DFT results

When MoOCl_ads → MoCl_ads + O_ads on silicon-terminated tetragonal MoSi$_{2}$(112) is calculated with RPBE//rev-vdW-DF2, the E$_{a}$ from the adsorbed reactant is 1.14 eV.

We ran optB88-vdW//rev-vdW-DF2 on the carbon-depositing step CCO* → CO* + C* on the (111) face of molybdenum (remark: the same calculation in rev-vdW-DF2 missed its lab check) and found that its E$_{a}$ from the adsorbed reactant is 0.69 eV.

We ran rev-vdW-DF2 on the reaction Ru(PhEt)(chd)* → Ru(cyclo[CH2CHCHCHCHCH])(PhEt)* + H* on Ru(0001) precovered with 7.5 NH per nm² (1.59 nm² cell, PhEt: ethylbenzene, chd: 1,3-cyclohexadiene) (remark: this method missed its lab check on clean surfaces' barriers) and found that its E$_{a}$ from the adsorbed reactant is 0.82 eV.

When the elementary step COOH* + * → CO$_{2}$* + H* on Ir(111) is calculated with r2SCAN+rVV10//rev-vdW-DF2 (remark: the same calculation in rev-vdW-DF2 missed its lab check), the E$_{a}$ from the adsorbed reactant is 1.11 eV.

When the reaction Rh(cyclo[CCHCHCHCH])* → Rh* + cyclo[CCHCHCHCH]* on Rh(211) is calculated with optB88-vdW//rev-vdW-DF2 (remark: the same calculation in rev-vdW-DF2 missed its lab check), the E$_{a}$ from the adsorbed reactant is 0.92 eV.

We ran optB88-vdW//rev-vdW-DF2 on the reaction Ti(N(CH3)2)* → Ti(CH3NCH2)* + H* on Si-terminated C54-TiSi2(111) (remark: the same calculation in rev-vdW-DF2 missed its lab check; the barrier may be too low, as DFT didn't follow the whole path) and found that its E$_{a}$ from the adsorbed reactant is 1.12 eV.